r²SCAN run on rhombohedral Cs₄CaMg₃F₁₂ (space group R3̄m) finished: distance to the next valence band = 0.00 eV
r²SCAN+rVV10 shifted to the HSE06 gap run on monoclinic Cs₂Ge₂Se₅ (space group C2/c) finished: computed onset above band gap = 0.19 eV, onset of direct absorption at 10 per μm = 3.11 eV, direct absorption at 589 nm = 0.00 per μm, efficiency of an ideal solar cell 0.5 μm thick by direct absorption = 5.6 %
r²SCAN run on Am3O3S (space group R-3) finished: quadrupole coupling size (S) = 4.38 MHz, highest NQR line (S) = 2.19 MHz
r²SCAN run on hexagonal YZnAl (space group P6₃/mmc) finished: plasma frequency = 4.15 eV, rms Fermi velocity = 4.95 ×10⁵ m/s, resistivity times mean free path = 16.0 ×10⁻¹⁶ Ω m², lowest plasma frequency = 3.22 eV, highest plasma frequency = 4.55 eV, resistivity times mean free path along best axis = 14.4 ×10⁻¹⁶ Ω m²
r²SCAN run on tetragonal Pd₄Pt₅Cu (space group P4/mmm) finished: permittivity at 633 nm (ε1) = -21, permittivity at 633 nm (ε2) = 20
r²SCAN run on monoclinic Ni₃Pt₂ (space group Pm) finished: net spin moment (with spin-orbit coupling) = 3.12 μB per formula unit
r²SCAN run on tetragonal Ca₅Cu₂In (space group I4/mcm) finished: permittivity at 633 nm (ε1) = -9.6, permittivity at 633 nm (ε2) = 11
r²SCAN run on cubic ScRu₂Sn (space group Fm3̄m) finished: absorption of a small sphere in water (400 to 700 nm) = 11 μm²/μm³, absorption of a small sphere in water (700 to 1350 nm) = 7.8 μm²/μm³
r²SCAN+rVV10 run on monoclinic Na₂Pb₃UTe₆ (space group C2/m) finished: mean Bader basin volume (Na) = 10.1 Å³, mean Bader basin volume (Pb) = 27.6 Å³, mean Bader basin volume (U) = 23.4 Å³, mean Bader basin volume (Te) = 45.2 Å³
r²SCAN run on orthorhombic MgAgAl (space group Pnma) finished: elastic constant (C11) = 65.6 GPa, elastic constant (C12) = 70.6 GPa, elastic constant (C13) = 58.6 GPa, elastic constant (C22) = 121 GPa, elastic constant (C23) = 51.8 GPa, elastic constant (C33) = 129 GPa
HSE run on matlockite-type BaHCl finished: computed band gap = 4.52 eV
r²SCAN run on Y2Sc (space group C2/m) finished: energy of formation = 0.03 eV/atom
r²SCAN run on hexagonal Ti₄AlC₂Sb (space group P6̄m2) finished: electrons per atom (filled shells, Sb 5s) = 1.6, band centre from the Fermi level (filled shells, Sb 5s) = -10.40 eV, electrons per atom (filled shells, Sb 5p) = 3.5
r²SCAN run on monoclinic Na₂Ag₂CuCl₆ (space group C2/m) finished: mean electron mass = 13.00 m_e
r²SCAN run on cubic Mg₁₁Rh₂ (space group I4̄3m) finished: interband ε2 (0.5 eV) = 36, interband ε2 (0.75 eV) = 22, interband ε2 (1 eV) = 38, interband ε2 (1.25 eV) = 44, interband ε2 (1.5 eV) = 34, interband ε2 (2 eV) = 21
r²SCAN run on C15b PrMgNi₄ finished: unscreened plasma energy of free electrons = 3.29 eV, lowest plasmon = 10.79 eV, plasmonic quality −ε1/ε2 at 633 nm = 0.54, sunlight absorbed by an opaque piece = 39 %, daylight through a 10 nm film = 28 %, mean interband ε2 from 800 to 2500 nm = 49